According to r²SCAN+rVV10, FrNi2Se3 (R-3m, No. 166) has an energy offset between the first and second valence bands of 0.00 eV.
At the r²SCAN+rVV10 level, Cs6US6 (R-3) shows an energy offset between the first and second valence bands of 0.00 eV.
At the r²SCAN+rVV10 level, C7H6CdN4S2 (P2_1/c, No. 14) shows an energy offset between the first and second valence bands of 0.00 eV.
At the DFT (r2SCAN) level, RbAlSi3O8 (P-1) shows an energy offset between the first and second valence bands of 0.08 eV.
According to r²SCAN+rVV10, C18H12Br2O2 (P2_1, No. 4) has an energy offset between the first and second valence bands of 0.00 eV.
According to r²SCAN+rVV10, C2H3ON5 (P21/m) has an energy offset between the first and second valence bands of 0.00 eV.
At the DFT (r2SCAN) level, Cs2Li3GaO4 (Ibam, No. 72) shows an energy offset between the first and second valence bands of 0.00 eV.
According to DFT (r2SCAN), BaCdGaF7 (C2/c, No. 15) has an energy offset between the first and second valence bands of 0.00 eV.